Computed values

PBEsol run on tetragonal O₂Ti in P4₂/nmc, #137 finished: density = 4.569 g/cm³, mean distance to the nearest neighbour = 1.887 Å, lattice constant a = 3.363 Å, lattice constant c = 5.133 Å, mean distance from the Ti site to its 4 nearest neighbours = 1.887 Å; vs experimental value: O2Ti (rutile, P42/mnm): density = 4.25 g/cm³ (from X-ray cell)
rVV10 run on trigonal Ga₂ISb in P3m1, #156 finished: density = 4.523 g/cm³, mean distance to the nearest neighbour = 2.802 Å, lattice constant a = 4.332 Å, lattice constant c = 35.08 Å, mean distance from the Sb site to its 3 nearest neighbours = 2.668 Å